Calculated properties

Ge (Fd-3m) with As on 3.12% of the Ge sites (1.4×10²¹ cm⁻³), periodic array of neutral dopants, at the undoped r2SCAN lattice, no spin-orbit coupling, conduction band edge taken at L by HSE06 on r2SCAN geometries (remark: not checked against measurements) → height of the zone-center valley above the bottom of the conduction band in the pure host -0.047 eV, change in Γ-valley energy upon doping, measured from the conduction band edge -0.133 eV, E$_c$(0.81 ΓX) − E$_{CBM}$ in the undoped host 0.323 eV, doping-induced shift of the conduction band valley at 0.81 of the way from Γ to X relative to the band edge 0.018 eV
Ge (Fd-3m) with Si on 0.463% of the Ge sites (2.0×10²⁰ cm⁻³), periodic array of neutral dopants, at the undoped r2SCAN lattice, no spin-orbit coupling, conduction band edge taken at L by DFT-r2SCAN (remark: not checked against measurements) → height of the zone-center valley above the bottom of the conduction band in the pure host -0.062 eV, change in Γ-valley energy upon doping, measured from the conduction band edge 0.006 eV, E$_c$(0.81 ΓX) − E$_{CBM}$ in the undoped host 0.346 eV, doping-induced shift of the conduction band valley at 0.81 of the way from Γ to X relative to the band edge -0.004 eV
germanium (space group Fd-3m) substitutionally doped with aluminum to 2.0×10²⁰ atoms/cm³ (0.463 atomic percent), periodic array of neutral dopants, at the undoped r2SCAN lattice, no spin-orbit coupling, conduction band edge taken at L by LAK on r2SCAN geometries (remark: not checked against measurements) → height of the zone-center valley above the bottom of the conduction band in the pure host 0.032 eV, change in Γ-valley energy upon doping, measured from the conduction band edge 0.008 eV, E$_c$(0.81 ΓX) − E$_{CBM}$ in the undoped host 0.301 eV, doping-induced shift of the conduction band valley at 0.81 of the way from Γ to X relative to the band edge -0.007 eV
Ge (Fd-3m) with P on 3.12% of the Ge sites (1.4×10²¹ cm⁻³), periodic array of neutral dopants, at the undoped r2SCAN lattice, no spin-orbit coupling, conduction band edge taken at L by HSE06 on r2SCAN geometries (remark: not checked against measurements) → height of the zone-center valley above the bottom of the conduction band in the pure host -0.047 eV, change in Γ-valley energy upon doping, measured from the conduction band edge -0.125 eV, E$_c$(0.81 ΓX) − E$_{CBM}$ in the undoped host 0.323 eV, doping-induced shift of the conduction band valley at 0.81 of the way from Γ to X relative to the band edge 0.034 eV
Ge (Fd-3m) with Bi on 0.463% of the Ge sites (2.0×10²⁰ cm⁻³), periodic array of neutral dopants, at the undoped r2SCAN lattice, no spin-orbit coupling, conduction band edge taken at L by DFT-r2SCAN (remark: not checked against measurements) → height of the zone-center valley above the bottom of the conduction band in the pure host -0.062 eV, change in Γ-valley energy upon doping, measured from the conduction band edge 0.006 eV, E$_c$(0.81 ΓX) − E$_{CBM}$ in the undoped host 0.346 eV, doping-induced shift of the conduction band valley at 0.81 of the way from Γ to X relative to the band edge -0.006 eV
Ge (Fd-3m) with Al on 3.12% of the Ge sites (1.4×10²¹ cm⁻³), periodic array of neutral dopants, at the undoped r2SCAN lattice, no spin-orbit coupling, conduction band edge taken at L by DFT-r2SCAN (remark: not checked against measurements) → height of the zone-center valley above the bottom of the conduction band in the pure host -0.062 eV, change in Γ-valley energy upon doping, measured from the conduction band edge 0.053 eV, E$_c$(0.81 ΓX) − E$_{CBM}$ in the undoped host 0.346 eV, doping-induced shift of the conduction band valley at 0.81 of the way from Γ to X relative to the band edge -0.053 eV
germanium (space group Fd-3m) substitutionally doped with gallium to 8.1×10²⁰ atoms/cm³ (1.85 atomic percent), periodic array of neutral dopants, at the undoped r2SCAN lattice, no spin-orbit coupling, conduction band edge taken at L by DFT-r2SCAN (remark: not checked against measurements) → height of the zone-center valley above the bottom of the conduction band in the pure host -0.061 eV, change in Γ-valley energy upon doping, measured from the conduction band edge 0.014 eV, E$_c$(0.81 ΓX) − E$_{CBM}$ in the undoped host 0.346 eV, doping-induced shift of the conduction band valley at 0.81 of the way from Γ to X relative to the band edge -0.008 eV
germanium (space group Fd-3m) with a substitutional carbon concentration of 1.4×10²¹ atoms/cm³ (3.12 at.%), periodic array of neutral dopants, at the undoped r2SCAN lattice, no spin-orbit coupling, conduction band edge taken at L by TASK on r2SCAN geometries (remark: not checked against measurements) → height of the zone-center valley above the bottom of the conduction band in the pure host -0.077 eV, change in Γ-valley energy upon doping, measured from the conduction band edge -0.413 eV, E$_c$(0.81 ΓX) − E$_{CBM}$ in the undoped host 0.439 eV, doping-induced shift of the conduction band valley at 0.81 of the way from Γ to X relative to the band edge 0.115 eV